[rev-vdW-DF2] SiH adsorbed on Si/Ti-terminated Ti5Si3(0001), periodic surface cell of 1.44 square nanometres: work function (12.5 per nm²) = 4.39 eV, mean Bader charge per adsorbate (12.5 per nm²) = -0.22 e, work function (14.6 per nm²) = 4.34 eV, mean Bader charge per adsorbate (14.6 per nm²) = -0.18 e